Computed values

r2SCAN meta-GGA predicts that NiPtSi2 (P21/m) has a vibrational free energy at 50 K of 42 meV atom⁻¹, a vibrational free energy at 100 K of 40 meV atom⁻¹, a vibrational free energy at 200 K of 26 meV atom⁻¹, a vibrational free energy at 298 K of 3 meV atom⁻¹, a vibrational free energy at 600 K of -110 meV atom⁻¹ and a vibrational free energy at 1000 K of -318 meV atom⁻¹.